Simulation summary

With r2SCAN+rVV10, we obtain for the reaction Ge-Se + NH3 → Ge-NH2 + H-Se of one molecule with one Ge-Se bond in GeSe2 glass (lowest-lying among such bonds considered) (remark: barely checked against measurements; a learned potential made the glass; probably about 0.2 eV too low, to judge by coupled cluster on molecules; a higher saddle may lie on the way) a transition-state energy relative to the gas-phase molecule and pristine glass of 0.27 eV.

With PBE0-D3(BJ) on r2SCAN+rVV10 geometries, we obtain for the reaction Se-Se + HCl → Se-Cl + H-Se of one molecule with one Se-Se bond in amorphous As2Se3 (at one 2.35 Å bond picked for a low transition state and for a low product, with the attacked Se bonded to 1 Se and 1 As, and the leaving Se to 1 Se and 1 As at an angle of 92° to the bond) (remark: barely checked against measurements; a learned potential made the glass; probably about 0.2 eV too low, to judge by coupled cluster on molecules; the highest of 2 saddles) a transition-state energy relative to the gas-phase molecule and pristine glass of 0.70 eV and a transition-state energy above the molecule's lowest state beside the bond of 0.67 eV.